Calculated properties

Q: What does r2SCAN give for a (101)-oriented surface of BaFe$_2$Si$_2$ (#139) (slab thickness = 7.6 Å)?
A: The WF is 3.22 eV.

Q: What does LDA give for a bismuth substitutional on platinum ($\mathrm{Bi_{Pt}}$) (site 4 of 4) in VPt$_4$S$_3$Se$_7$ (#8) (x_Bi = 25%)?
A: The D(E) averaged from about 0.4 eV below to about 0.4 eV above E$_F$ is 0.512 states/eV per atom, the spin polarisation in the vicinity of the Fermi level is 31.61 %, the net μ$_{spin}$ per cell is 1.202 μB and the maximum spin magnetic moment on a single atom is 1.247 μB.

Q: What does PBEsol give for a (110)-oriented surface of TiNb$_2$Ru$_3$ (#123) (slab thickness = 10.7 Å)?
A: The surface energy σ is 2.54 J m⁻².

Q: What does LAK give for Ga2Mg5Bi (I4/mmm) (remark: doubtful: it includes the strain energy of another functional's geometry)?
A: The mixing energy relative to GaBi$_3$ and GaMg$_3$ in the Pm$\bar{3}$m structure is -9.356 meV atom⁻¹.

Task: estimate the PBEsol result for Pb substituting for Sn in Ag7Sn (Fm-3m) (1 in 4) (remark: doubtful).
Answer: D(E) averaged from about 0.4 eV below to about 0.4 eV above E$_F$ 0.298 states/eV per atom

Q: What does r2SCAN give for a gold substitutional on copper (AuCu) in Zr$_3$PdCu$_2$Al$_3$ (#189) (1-in-12 replacement)?
A: The D(E) averaged from about 0.4 eV below to about 0.4 eV above E$_F$ is 0.494 states/eV per atom.

Q: What does rVV10 give for In2ZrSe3 (P21/m)?
A: The mean atomic volume is 28.3 Å^3/atom.

Task: estimate the optPBE-vdW result for a cerium substitutional on niobium (CeNb) in niobium(II) sulfide (#156) (1-in-18 replacement).
Answer: D(E) averaged from about 0.4 eV below to about 0.4 eV above E$_F$ 0.726 states/eV per atom

Q: What does LDA give for Yb$_2$Ni$_4$As$_3$P (#38)?
A: The D(E) averaged from about 0.4 eV below to about 0.4 eV above E$_F$ is 0.554 states/eV per atom.

Q: What does PBEsol give for a (100)-oriented surface of Sr$_2$Fe$_2$OSe$_2$F$_2$ (#139) (slab thickness = 6.0 Å)?
A: The WF is 3.81 eV.

Task: estimate the HSE06 result for AlIn$_7$ (#187) (remark: doubtful: it includes the strain energy of another functional's geometry).
Answer: ΔH$_{mix}$ from the P63/mmc end members Al and In 62.02 meV atom⁻¹

Task: estimate the r2SCAN result for Ba4Ca4ZnCd3 (Cm).
Answer: mean Zn–neighbor distance (2 nearest neighbors) 2.809 Å and mean Cd–neighbor distance (2 nearest neighbors) 2.926 Å

Task: estimate the HSE06 result for a (110)-oriented surface of Y$_2$NiZn (#123) (slab thickness = 7.2 Å).
Answer: WF 3.32 eV

Task: estimate the SevenNet-0 (machine-learned potential) result for Rb$_2$Au$_6$SnSi (#160) (remark: doubtful: the cell is unstable against strain in DFT).
Answer: G$_{VRH}$ 8.37 GPa, E$_{VRH}$ 23.59 GPa, C$_{11}$ 69.77 GPa, C$_{12}$ 40.70 GPa, C$_{13}$ 31.58 GPa and C$_{33}$ 50.95 GPa

Q: What does PBEsol give for a neutral zirconium monovacancy (VZr) (site 2 of 2) in Zr$_2$Ti$_3$NbN$_6$ (#6) (24-atom simulation cell)?
A: The D(E) averaged from about 0.4 eV below to about 0.4 eV above E$_F$ is 0.358 states/eV per atom.

Task: estimate the r2SCAN+rVV10 result for a (010)-oriented surface of strontium disulfide (#15) (slab thickness = 11.2 Å).
Answer: VBM depth below vacuum 4.40 eV